Compound & Symmetry & Case & Functional & Remark & Result \\
\hline
tetragonal Ag1 Cu2 S4 Ta1 & P4̄2m, No. 111 & evaluated at temperature T = 300 K & r2SCAN & - & frequency at 50% cumulative lattice thermal conductivity for 100 nm grains 35 1/cm; frequency at 90% cumulative lattice thermal conductivity for 100 nm grains 77 1/cm \\
rhombohedral Mn3 O6 W1 & R3̄, No. 148 & - & r2SCAN+U & without LO-TO splitting & maximum zone-center phonon frequency (no LO-TO splitting) 807 1/cm \\